DFT-r2SCAN run on Ca3AuZn3 in C2/m finished: D(E_F) = 0.65 per eV per atom
DFT-r2SCAN run on Sr5Pa5O18 in P-1 finished: mean net atomic charge of Sr from Bader analysis = 1.64 e, mean net atomic charge of Pa from Bader analysis = 2.94 e, mean net atomic charge of O from Bader analysis = -1.27 e